Simulation summary

conversion of adsorbed H₂O and adsorbed fluorine into adsorbed HF and adsorbed OH on Rh(211) | optB88-vdW//rev-vdW-DF2 (remark: not checked against measurements) | ΔE_rxn (species adsorbed separately) 0.17 eV
hydrogen loss from adsorbed CH₂OH (CH₂OH* → HCHO* + H*) on the Ni/Si-terminated NiSi(010) slab with bulk axes b < a < c | RPBE//rev-vdW-DF2 (remark: not checked against measurements) | ΔE_rxn (species adsorbed separately) -0.84 eV
the reaction COOH* → CO* + OH* on Si-terminated hexagonal MoSi2(10-11) | RPBE//rev-vdW-DF2 (remark: not checked against measurements; the surface itself rearranges) | ΔE_rxn (species adsorbed separately) -1.05 eV
clean GaSb(110), reaction In (adatom) + Ga (top layer) → In (top layer) + Ga (adatom) (an adatom's exchange into the top layer), 1.58 nm² cell | rev-vdW-DF2//r2SCAN+rVV10 (remark: not checked against measurements) | E_rxn 0.26 eV
NH₃* dissociation to NH₂* + H* on Br/Mo(110) with 6.2 Br atoms/nm², 1.12 nm² cell | rev-vdW-DF2 (remark: not checked against measurements) | ΔE_rxn (species adsorbed separately) -0.60 eV
2×1-reconstructed Si(001) with rebonded SB steps, otherwise H-terminated, reaction SnH4(g) → SnH3* + H* (dissociative adsorption) at two neighbouring rebonded atoms at a step's foot (bare Si and bare Si), 4.73 nm² cell | r2SCAN+rVV10 (remark: not checked against measurements) | energy of the product relative to the separated reactants -2.80 eV
otherwise clean Si(001)-(2×1) with a Ge top layer, reaction GeH2* → Ge* + H2(g) (elimination from an adsorbed fragment; the group's H leaves with one of its own H atoms) bridging neighbouring atoms of two dimers in one row (Ge and Ge), 2.36 nm² cell | r2SCAN+rVV10 (remark: not checked against measurements; other bonds change too; the surface rearranged as it relaxed) | ΔE_rxn (separated products) 0.24 eV | reaction energy with products still adsorbed 0.23 eV | energy needed to release the adsorbed product into the gas phase 0.02 eV
reaction TiCp2* → Ti(cyclo[CCHCHCHCH])(Cp)* + H* on N/Ti-terminated TiN(100) | r2SCAN+rVV10//rev-vdW-DF2 (remark: this method puts whole depositions too far uphill) | ΔE_rxn (species adsorbed separately) 0.03 eV
bare Ru(0001), reaction Ru(tmm)(CO)3 → C7H5O3Ru* + H* (by C-H scission; Ru(tmm)(CO)3 = tricarbonyl(trimethylenemethane)ruthenium) at a full inhibitor layer of methanethiol (bound by MeSH → CH3S* + ½ H2; 6.3 per nm²), 1.57 nm² cell | r2SCAN+rVV10 (remark: not checked against measurements; the inhibitors move aside, over an unknown barrier) | ΔE, separated reactants → adsorbed products 0.77 eV
dissociation step AlH₃(N(CH₃)₃)(ad) → AlH₃(ad) + N(CH₃)₃(ad) on the Al-terminated Al₃Ti(110) slab | optB88-vdW//rev-vdW-DF2 (remark: this method puts whole depositions too far uphill) | ΔE_rxn (species adsorbed separately) -0.14 eV
amorphous HfO₂ with 6.7×10¹⁴ OH/cm², reaction O-[C3H9Si]* + Hf(OtBu)4 → O-Hf(OtBu)3* + [C3H9Si]OtBu (Hf(OtBu)4 = tetrakis(tert-butoxo)hafnium) at a full inhibitor layer of (dimethylamino)trimethylsilane (bound by SiMe3(NMe2) + H* → SiC3H9* + C2H7N; 2.5 per nm²), less one molecule per cell,, 1.19 nm² cell | r2SCAN+rVV10 (remark: not checked against measurements; one patch of a glass that a learned potential made; the separated products may be too high) | E(separated products) − E(separated reactants) -0.41 eV
reaction IrCp(CO)2* + O* → Ir(CO)2* + cyclo[CH(O)CHCHCHCH]* on Ir(211) | optB88-vdW//rev-vdW-DF2 (remark: this method puts whole depositions too far uphill; a pose with a barely broken bond is lower) | ΔE_rxn (species adsorbed separately) 0.08 eV